| Compound | Symmetry | Functional | Remark | Alloy formation enthalpy from the I4/mmm parent compounds Pb2SnSSe2 and Pb2SnSTe2 [meV/atom] |
|---|---|---|---|---|
| Pb4Sn2S2TeSe3 | Amm2 | LAK | doubtful: it includes the strain energy of another functional's geometry | -5.777 |